Calculated properties

compound  case  method  remark  binding energy Eb of the aluminum 2p3/2 level with respect to the vacuum level of the surface without adsorbates (calibrated to one measured line) [eV]
hydroxylated α-Al2O3(0001) surface with 15.3 bridging OH groups per nm²  Al atom (in C4H10AlO; bonded to O and C, and to 2 O of the surface) of the adsorbed product of the step O-AlEt2* + H2O2 → O-AlEt(OEt)* + H2O (earlier: AlEt3 monomer binds at O-H and loses Et as C2H6), coverage 0.73 per nm²  HSE06 ΔSCF on r2SCAN+rVV10 geometries  its lab check passed, but had no case like this; its calibration, in a metal, may not carry over; the product may have lower forms  77.33